Simulation summary

Mo2TaS3Se3 (Cm, no. 8)
functional: r2SCAN+D3(BJ)
density of states within about 0.2 eV of the Fermi energy: 0.321 states/eV per atom

AsS (P63/mmc, no. 194), under 4.5 GPa
functional: r2SCAN+D3(BJ)
density of states within about 0.2 eV of the Fermi energy: 0.418 states/eV per atom
ΔH relative to C2/c: 382.3 meV atom⁻¹

GaFeRuCr (F-43m, no. 216), lattice parameters set to CrRuFeAl values
functional: PBEsol
density of states within about 0.2 eV of the Fermi energy: 0.886 states/eV per atom
Fermi velocity averaged over the Fermi surface: 1.500 10⁵ m/s
spin polarization P close to the Fermi level: 90.37 %
largest atomic spin magnetic moment: 1.215 Bohr magnetons

PbSnBe2As4 (I-4, no. 82), under 3 GPa
functional: PBEsol
density of states within about 0.2 eV of the Fermi energy: 0.031 states/eV per atom

ordered HgSe0.5Te0.5 (Pmmn, no. 59)
functional: r2SCAN
density of states within about 0.2 eV of the Fermi energy: 0.520 states/eV per atom

In2AgPt3 (P4/mmm, no. 123)
functional: r2SCAN
density of states within about 0.2 eV of the Fermi energy: 0.385 states/eV per atom

Cu3Se2 (R32, no. 155)
functional: HSE06
density of states within about 0.2 eV of the Fermi energy: 0.661 states/eV per atom

Al5CuNi2 (Imm2, no. 44)
functional: r2SCAN+rVV10
density of states within about 0.2 eV of the Fermi energy: 0.363 states/eV per atom

Cd4SnTe5 (I4/mmm)
functional: PBEsol
density of states within about 0.2 eV of the Fermi energy: 0.319 states/eV per atom

AlRe4W (F-43m, no. 216)
functional: HSE03
density of states within about 0.2 eV of the Fermi energy: 0.734 states/eV per atom
Hill shear modulus: 13.21 GPa
aggregate Young's modulus Y (VRH): 39.06 GPa
stiffness matrix element C11: 368.7 GPa
stiffness matrix element C12: 271.6 GPa
stiffness matrix element C44: 3.18 GPa

ScPt6Ag (P4/mmm)
functional: PBEsol
density of states within about 0.2 eV of the Fermi energy: 0.924 states/eV per atom

γ-FeSi2
functional: vdW-DF-cx
density of states within about 0.2 eV of the Fermi energy: 0.876 states/eV per atom
Fermi velocity averaged over the Fermi surface: 4.076 10⁵ m/s

CoGe2 (C2/m), +3% biaxial strain in the (001) plane
functional: r2SCAN
density of states within about 0.2 eV of the Fermi energy: 0.522 states/eV per atom
strain energy per atom: 17.57 meV atom⁻¹
mean in-plane stress (negative in compression): 6.261 GPa

CoPb2O2Cl2 (I4/mmm, no. 139)
functional: v2-sregTM
density of states within about 0.2 eV of the Fermi energy: 0.150 states/eV per atom
spin polarization P close to the Fermi level: -50.44 %
largest atomic spin magnetic moment: 2.329 Bohr magnetons

ordered MnAl1.5Ga1.5 (P2/m, no. 10)
functional: PBEsol
density of states within about 0.2 eV of the Fermi energy: 0.401 states/eV per atom
spin polarization P close to the Fermi level: 26.87 %
largest atomic spin magnetic moment: 1.895 Bohr magnetons
ΔE relative to the C222 configuration: 8.115 meV atom⁻¹

SrCuSn (P63/mmc)
functional: WC
density of states within about 0.2 eV of the Fermi energy: 0.850 states/eV per atom

Al4AuNi (P3m1, no. 156)
functional: LDA
remark: doubtful
density of states within about 0.2 eV of the Fermi energy: 0.363 states/eV per atom

Ta2P3 (C2/m, no. 12)
functional: HSE06
density of states within about 0.2 eV of the Fermi energy: 0.381 states/eV per atom

LuCrRh6 (P4/mmm)
functional: SCAN
density of states within about 0.2 eV of the Fermi energy: 0.737 states/eV per atom

FeLiN (Pmn21, no. 31)
functional: r2SCAN-L
density of states within about 0.2 eV of the Fermi energy: 0.337 states/eV per atom

PtIrMnTi (Pmmm, no. 47), lattice parameters set to TiMnCoPt values
functional: r2SCAN-L
density of states within about 0.2 eV of the Fermi energy: 0.806 states/eV per atom
Fermi velocity averaged over the Fermi surface: 3.928 10⁵ m/s
spin polarization P close to the Fermi level: -29.65 %
largest atomic spin magnetic moment: 2.588 Bohr magnetons

MgGaZn2 (Pmma, no. 51), uniaxial [001] strain of -1%
functional: MS-PBEl
density of states within about 0.2 eV of the Fermi energy: 0.302 states/eV per atom

In2PdMg5 (I4/mmm, no. 139), (001) plane strained biaxially by -1%
functional: r2SCAN
remark: doubtful
density of states within about 0.2 eV of the Fermi energy: 0.306 states/eV per atom

CoGaAl (P42/mmc), +3% uniaxial strain along [001]
functional: MS2
density of states within about 0.2 eV of the Fermi energy: 0.505 states/eV per atom

InIr2Sc (Fm-3m, no. 225)
functional: LDA (VWN)
density of states within about 0.2 eV of the Fermi energy: 0.244 states/eV per atom
Fermi velocity averaged over the Fermi surface: 3.862 10⁵ m/s

In3GeN (Pm-3m, no. 221), under 12 GPa
functional: rev-vdW-DF2
density of states within about 0.2 eV of the Fermi energy: 0.205 states/eV per atom

NiTa7 (Im-3m, no. 229), (110) plane strained biaxially by +0.75%
functional: r2SCAN
density of states within about 0.2 eV of the Fermi energy: 1.004 states/eV per atom
strain energy per atom: 1.227 meV atom⁻¹
mean in-plane stress (negative in compression): 1.579 GPa

Al4FeCo3 (P4/mmm, no. 123)
functional: r2SCAN
density of states within about 0.2 eV of the Fermi energy: 0.390 states/eV per atom
spin polarization P close to the Fermi level: -43.15 %
largest atomic spin magnetic moment: 0.562 Bohr magnetons

Ru3FeSc2C2P2 (Cm, no. 8), (100) plane strained biaxially by -1.6%
functional: vdW-DF2
density of states within about 0.2 eV of the Fermi energy: 0.426 states/eV per atom

Ga4NAs3 (Cm), at 5 GPa
functional: r2SCAN
density of states within about 0.2 eV of the Fermi energy: 0.025 states/eV per atom

In2AuTi3 (P4/mmm, no. 123), (001) plane strained biaxially by +1.5%
functional: rSCAN
density of states within about 0.2 eV of the Fermi energy: 0.865 states/eV per atom

Ni5Fe (P4/mmm, no. 123), (001) plane strained biaxially by +3%
functional: PBEsol
density of states within about 0.2 eV of the Fermi energy: 1.308 states/eV per atom
spin polarization P close to the Fermi level: -73.03 %
largest atomic spin magnetic moment: 2.645 Bohr magnetons
strain energy per atom: 15.18 meV atom⁻¹
mean in-plane stress (negative in compression): 7.192 GPa